First-principles data

Compound  Space group  Case  Theory  Remark  Transition level ε(-/3-) measured from the VBM [eV]  dε(-1/-3)/dP, referenced to the VBM [meV/GPa]  Pressure coefficient of EC − ε(-1/-3) [meV/GPa]
wurtzite beryllium monoxide  P63mc, hexagonal  B_{Be} defect, in its lowest form at each charge  DFT-HSE06  not checked against measurements  8.45  45  5